compound  space group  case  theory  remark  result
aqueous complexation reaction [Ge(C2O4)2(OH)2]²⁻ + C2H2O4 = [Ge(C2O4)3]²⁻ + 2 H2O  -  ligand, in any protonation state: oxalate  r2SCAN-D4/SMD//B3LYP-D4 with 12 explicit outer waters  not checked against measurements, and ωB97M-V/SMD's mean absolute error on binding constants is 2.5 log units  log10 of the equilibrium constant at 25 °C 0.2
MgO  Fm-3m  Ni on Mg's site, net spin 0 μB at charge +2 and 1 μB at charge +1  DD-r2SCAN + one-dimensional multiphonon theory with HSE06 coupling  a lower electronic state was found; other routes probably dominate; depends on where the coupling is taken; such values missed their lab check badly, and real capture can be far faster  direct multiphonon capture cross-section at 300 K (hole capture at charge +1) 1.9e-22 cm²
a-In-Zn-O (cation ratio In:Zn = 1:2)  -  O atom (bonded to 1 In and 3 Zn; 3.39 Å from the defect) at an O vacancy (charge 0; the missing O was bonded to 2 In and 1 Zn; nearest metals Zn at 1.6 Å, In at 1.7 Å, In at 1.8 Å, In at 3.3 Å and Zn at 3.6 Å)  r2SCAN meta-GGA  not checked against measurements; a learned potential made the glass; with the core hole its sign may differ  initial-state O 1s binding-energy shift (relative to its element's mean in the defect-free film) -0.10 eV; initial-state O 1s binding-energy shift (relative to the same atom without the defect) 0.02 eV
Ge–Se oxidation by Br2(aq) in GeSe modeled as the GeH2(OH)-SeGeH3 cluster  -  microsolvated by 3 additional H2O, c(etchant) = 1 mol/L, oxidation in multiple steps  r2SCAN-D4/SMD//B3LYP-D4  this method missed its lab check  Gibbs energy of the intermediate relative to the separated reactants (with the bond whole, 25 °C) -35.8 kJ/mol; Gibbs energy of the product complex relative to the separated reactants (25 °C) -92.6 kJ/mol
amorphous 2:1:3 indium-gallium-zinc oxide  -  O vacancy with one H 2.9 Å away (charge 0; as H on metal; the missing O was bonded to 3 In; the metals nearest to the vacant site are In at 2.1 Å, In at 2.5 Å, In at 2.6 Å, Ga at 2.7 Å and Ga at 3.1 Å)  LAK on r2SCAN geometries  not checked against measurements; a learned potential made the glass; the structure isn't a minimum in HSE06; it may ionize in a larger cell; this form is never the stable one in HSE06  standard deviation of the whole ESR pattern from In, Ga and H hyperfine splittings 490.1 mT; standard deviation of the whole ESR pattern from In, Ga and H hyperfine splittings (without the nucleus that adds most) 23.1 mT; participation ratio of the spin (as a share of a cell of about 160 atoms) 0.037
clean (10-10) surface of GaN  -  O atom (bonded to H and C; donating an H bond to N) of intact adsorbed acetylacetone (enol), at a coverage of 1.01/nm²  r2SCAN ΔSCF on r2SCAN+rVV10 geometries  its lab check passed, but had no case like this; at best metastable, as a reacted form is lower  core-level O 1s binding energy (from the vacuum level of the adsorbate-free surface, calibrated to one measured line) 536.55 eV
CoCl–Cl bond-breaking step CoCl2* → CoCl* + Cl* on Si-terminated CoSi2(111) with 3.6 N(CH3)2 nm⁻² preadsorbed  -  periodic surface cell of 1.12 square nanometres  RPBE//rev-vdW-DF2  this method puts whole depositions too far uphill  reaction energy (each species adsorbed separately) -0.79 eV
a-Ga-Zn-O (cation ratio Ga:Zn = 2:1)  -  O atom (neighbours Ga at 1.76 Å (which has 4 O), Ga at 1.77 Å (4 O); 3.58 Å from the defect) at an O vacancy (charge +2; the missing O was bonded to 3 Ga and 1 Zn; nearest metals Ga at 2.4 Å, Ga at 2.4 Å, Ga at 2.5 Å, Zn at 2.7 Å and Zn at 3.0 Å)  LAK on r2SCAN geometries  such values missed their lab check; a learned potential made the glass; includes a lasting rearrangement of the glass  quadrupole coupling C_Q of ¹⁷O 4.45 MHz; field-gradient asymmetry η 0.86